DFT results

Task: estimate the DFT-r2SCAN result for FrNaLiP (No. 31).
Answer: energy of mixing from FrNa2P and FrLi2P in the Pmmn structure 47.70 meV/atom

Task: estimate the PET-OMat-S (machine-learned potential) result for the (100) facet of Ni3Cu2Al5 (No. 65) (thickness t = 4.1 Å).
Answer: surface energy 1.34 J/m²

Q: What does DFT (LDA) give for a neutral Ga interstitial in ordered Ga0.8Al0.2P0.8As0.2 (No. 119) (50-site supercell, all Δμ = 0 relative to the elemental phases) (remark: doubtful: it includes the strain energy of another functional's geometry)?
A: The formation energy is 2.95 eV.

Q: What does DFT-r2SCAN give for a neutral missing Ni atom (site 1 of 3) in ordered YNi2Ge1.5Si0.5 (No. 115) (30-atom simulation cell)?
A: The mean outward shift of the defect site's first shell of neighbours is -0.068 Å and the largest shift of a host atom is 0.091 Å.

Task: estimate the HSE06+D3(BJ) result for GaGeSe (No. 166).
Answer: computed widest gap near the Fermi level 1.032 eV and computed gap between filled and empty levels 1.032 eV

Task: estimate the DFT-HSE06 result for the (110) surface of ScZrRuCo (F-43m) (11.2 Å film) (remark: doubtful: it includes the strain energy of another functional's geometry).
Answer: surface energy 2.25 J/m²

Task: estimate the DFT-r2SCAN result for the (001) facet of MgCo4Sn6 (No. 121) (thickness t = 9.3 Å).
Answer: mean distance to the nearest neighbour 2.568 Å, distance between the film's outermost nuclei 8.936 Å and shortest distance between two atoms 2.461 Å

Task: estimate the r²SCAN+SOC result for the (0001) surface of SmOF (R-3m) (6.4 Å film).
Answer: magnetic moment 1.66 μB per atom

Q: What does HSEsol give for the (100) surface of SrFeB (P4/nmm) (9.2 Å film)?
A: The magnetic moment is 0.62 μB per atom.

Q: What does DFT-HSE06 give for a neutral missing Ge atom (site 3 of 6) in Sn3Ge7Si2 (No. 5) (36-site supercell, all Δμ = 0 relative to the elemental phases) (remark: doubtful: it includes the strain energy of another functional's geometry)?
A: The formation energy is 3.11 eV.

Q: What does SCAN give for a freestanding sheet of hafnium molybdate?
A: The electron affinity is 5.44 eV.

Q: What does SevenNet-0 (machine-learned potential) give for Au2Ag2SnBi (No. 107)?
A: The elastic constant C44 is 4.30 GPa, the Poisson's ratio (Hill average) is 0.445, the longitudinal speed of sound in a polycrystal is 2.623 km/s, the transverse speed of sound in a polycrystal is 0.825 km/s and the elastic Debye temperature is 99.51 K.

Task: estimate the DFT-PBEsol result for Li incorporated on the Co sublattice in MnCo2Sn (No. 225) (dopant: Li, 6.25%).
Answer: lattice constant a 5.904 Å, mean distance from the doped site to its 8 nearest neighbours 2.562 Å and change in volume per atom 0.205 %

Task: estimate the r²SCAN+rVV10 result for the (11-20) facet of Sn3Ge4C (No. 156) (thickness t = 8.1 Å).
Answer: density of states within about 0.2 eV of the Fermi level 0.343 states/eV per atom

Task: estimate the DFT-r2SCAN result for In incorporated on the vanadium sublattice in CV2 (No. 164) (1-in-18 replacement).
Answer: substitution energy 3.30 eV

Task: estimate the PBEsol+DMFT result for a neutral missing O atom (site 6 of 8) in Na2Te3Mo3O16 (No. 5) (24-atom simulation cell).
Answer: largest lasting moment of a d shell in the paramagnet 0.894 μB and largest instantaneous moment of a d shell 1.659 μB

Q: What does PET-OMAD-S (machine-learned potential) give for a neutral Al-on-Hf antisite in HfTaAl4 (F-43m) (48-atom cell, from the pure elements)?
A: The formation energy is 1.81 eV.

Q: What does mBEEF give for CaMo2O6 (C2/m)?
A: The magnetic moment is 0.22 μB per atom.

Q: What does DFT-r2SCAN give for Ba incorporated on the La sublattice in orthorhombic lanthanum tantalate (1-in-4 replacement)?
A: The substitution energy is 4.10 eV.

Q: What does LAK give for H incorporated on the O sublattice (next to 1 Te) in γ-tellurium dioxide (1-in-16 replacement)?
A: The net spin moment of the cell is 1 μB and the largest spin moment on one atom is 0.298 μB.

Q: What does DFT-r2SCAN give for ordered Al2CS0.5Se0.5 (No. 82)?
A: The computed widest gap near the Fermi level is 1.874 eV and the computed gap between filled and empty levels is 1.874 eV.

Task: estimate the DFT-HSE06 result for P substituting for Se (site 1 of 2) in Zr6C2NSe3 (C2/m) (1 in 9).
Answer: density of states within about 0.4 eV of the Fermi level 0.312 states/eV per atom

Task: estimate the DFT-HSE06 result for Cr substituting for In in thortveitite-type In2Ge2O7 (C2/m) (1 in 6).
Answer: computed widest gap near the Fermi level 3.459 eV, computed gap between filled and empty levels 3.459 eV, net spin moment of the cell 3 μB and largest spin moment on one atom 2.626 μB
When undoped In2Ge2O7 (C2/m) is measured, the band gap is 4.43 eV.

Q: What does DFT-HSE06 give for the (0001) surface of Fe4CoAl2 (R-3m) (17.3 Å film) (remark: doubtful)?
A: The work function is 3.96 eV.

Q: What does SevenNet-l3i5 (machine-learned potential) give for CaCo2BP (No. 107)?
A: The formation energy is -0.66 eV per atom.

Task: estimate the DFT-r2SCAN result for Li5AgV2S6Se2 (No. 8).
Answer: hole mass (harmonic mean over directions) 1.670 m_e, median energy of the optical transitions 4.896 eV and energy of mixing from Ag3VS3Se and Li3VS3Se in the R3m structure -5.796 meV/atom

Q: What does DFT (LDA) give for a neutral V vacancy in HfZrV4 (F-43m) (24-atom cell, from the pure elements) (remark: doubtful: it includes the strain energy of another functional's geometry)?
A: The formation energy is 2.41 eV.

Q: What does DFT-r2SCAN give for LaY3Sn4 (Cm)?
A: The formation energy is -0.87 eV per atom.

Q: What does DFT-r2SCAN give for La10Ge3As3 (P31m)?
A: The lattice constant a is 9.079 Å and the lattice constant c is 6.660 Å.

Task: estimate the WC result for the (010) facet of SrYCuSe3 (No. 11) (thickness t = 8.1 Å).
Answer: electron affinity 3.18 eV

Q: What does DFT (LDA) give for the (100) facet of SrIn8 (No. 139) (thickness t = 9.8 Å) (remark: doubtful: it includes the strain energy of another functional's geometry)?
A: The surface energy is 0.44 J/m².

Task: estimate the DFT-r2SCAN result for Se incorporated on the S sublattice (site 1 of 8) in BeCdZn2S4 (No. 8) (1-in-16 replacement).
Answer: computed widest gap near the Fermi level 2.334 eV and computed gap between filled and empty levels 2.334 eV